Computed values

AlPt2SrTi in I-4m2, neutral Al monovacancy, supercell of 25 atoms by HSE06 hybrid DFT => density of states within about 0.4 eV of the Fermi energy 0.639 states/eV per atom
Cu2Se3Si in Imm2, neutral Se monovacancy (next to 3 Cu and 1 Si), supercell of 30 atoms by r²SCAN+SOC => density of states within about 0.4 eV of the Fermi energy 0.114 states/eV per atom
Se2TeZn3 in C222, In-for-Zn substitution (next to 3 Se and 1 Te), 1 in every 12 substituted by r²SCAN+rVV10 => theoretical largest E_g near the Fermi energy 1.016 eV, theoretical E_LUMO − E_HOMO 0.000 eV
Ge2InNaO6 in C2/c, N-for-O substitution (2-fold site), 1 in every 24 substituted by HSE06 hybrid DFT => theoretical largest E_g near the Fermi energy 3.042 eV, theoretical E_LUMO − E_HOMO 3.042 eV, total spin moment per cell 1 Bohr magnetons
MgCd4O5, (001) film, about 9 Å thick by DFT (PBEsol) => electron affinity χ 4.63 eV
ordered Hf0.2Zr0.8Se2 in C2/m, neutral Se self-interstitial, 30-atom host supercell, chemical potentials taken from the elemental phases by r²SCAN+D3(BJ) => defect formation enthalpy ΔH_f 1.51 eV
AlCr2Fe(1 1 0) in F-43m, t_film = 4.0 Å by WC (remark: doubtful: it includes the strain energy of another functional's geometry) => γ_surf 2.39 J/m2
NiAl2O4 (nickel aluminum oxide) in I41/amd, Ti-for-Ni substitution, 1 in every 4 substituted by r2SCAN meta-GGA => density of states within about 0.4 eV of the Fermi energy 0.224 states/eV per atom, spin polarization P close to the Fermi level -49.26 %, total spin moment per cell 5.432 Bohr magnetons, max. atomic spin moment m_s 1.485 Bohr magnetons
Ir4V3W in Imm2 by r2SCAN meta-GGA => ΔH_f -0.49 eV/atom
Ru3V(10-10) in P63/mmc, t_film = 14.0 Å by r2SCAN meta-GGA => E_vac − E_F 4.65 eV
CoPt8 in I4/mmm by DFT (PBEsol) => magnetic moment 0.43 Bohr magnetons per atom
ScHfPtPd in F-43m, neutral Pd vacancy, 32-atom cell by DFT (PBEsol) => density of states within about 0.4 eV of the Fermi energy 0.857 states/eV per atom
As5In8N3 in Pmm2, neutral In monovacancy (site 2 of 5), supercell of 32 atoms by PBE0 (remark: doubtful: the moment doesn't fit the electron count, so bands are partly filled on this k-mesh) => theoretical E_LUMO − E_HOMO 0.000 eV, total spin moment per cell 2 Bohr magnetons, max. atomic spin moment m_s 0.807 Bohr magnetons
Cu2ZnSnSe4 in I-42m, Zr substituting for Cu, 1 in 10 by SevenNet-0 (machine-learned potential) => substitution energy -1.33 eV
Al6CuNiPt2 in Cm by r2SCAN meta-GGA => lattice constant a 12.36 Å, b lattice parameter 4.155 Å, cell length c 7.226 Å, ρ_calc 7.415 g/cm³, mean distance to the closest neighbouring atom 2.466 Å, conventional unit-cell parameter β 125.5 deg
ordered Ta0.375Nb0.625Co in Cm by MACE-MPA-0 (machine-learned potential) => VRH shear modulus G 56.26 GPa, Young's modulus (Voigt–Reuss–Hill average) 155.1 GPa, highest zone-center phonon frequency of the computed cell 221.2 cm^-1, energy relative to the composition-weighted average of TaCo and NbCo in their Cmcm forms 0.577 meV atom⁻¹, Poisson's ratio (Hill) 0.379, v_L (polycrystal) 5.191 km s⁻¹
Cu3Sn in P63/mmc by r2SCAN meta-GGA => lattice constant a 5.522 Å, cell length c 4.255 Å, ρ_calc 9.142 g/cm³, mean distance to the closest neighbouring atom 2.611 Å, minimum interatomic distance 2.573 Å [expt.: Cu3Sn (phase not stated): density 8.9 g/cm³ (298 K)]
ordered Hf0.75Zr0.25SSe in P2/m, Te-for-Se substitution (next to 3 Hf), 1 in every 8 substituted by r²SCAN0 => theoretical largest E_g near the Fermi energy 1.768 eV, theoretical E_LUMO − E_HOMO 1.768 eV
GaNbO4 (gallium niobate) in P2/c, (0 0 1) surface, t_film = 12.4 Å by DFT-LDA => electron affinity χ 4.51 eV
Br4MgPb in P2/m, sheet, 2-layer slab by TASK => electron affinity χ 2.55 eV
ordered WSi1.5Ge0.5(0 1 0) in Amm2, t_film = 4.6 Å by MACE-MPA-0 (machine-learned potential) => γ_surf 1.65 J/m2
BrCaO, Se-for-Br substitution in a sheet, 1 in every 8 substituted by r²SCAN+rVV10 (remark: doubtful) => IP 6.95 eV
S2Se4Zr3 in R3 by DFT-LDA (remark: doubtful: it includes the strain energy of another functional's geometry) => ΔH_f -1.46 eV/atom
L10 AuCu in P4/mmm, (101) surface, 19.9 Å film by DFT (PBEsol) => density of states within about 0.2 eV of the Fermi energy 0.279 states/eV per atom